Compound & Symmetry & Theory & Result \\
\hline
tetragonal Ni2CuSn & I4/mmm & r²SCAN+rVV10 & N(E) within ~0.2 eV of E_F 0.535 states/eV per atom; ⟨v_F⟩ 5.403 10⁵ m/s \\
tetragonal PtNiAl2 & P4/mmm & mBEEF & N(E) within ~0.2 eV of E_F 0.355 states/eV per atom; ⟨v_F⟩ 7.547 10⁵ m/s; E − E(Fm-3m) 33.92 meV/atom \\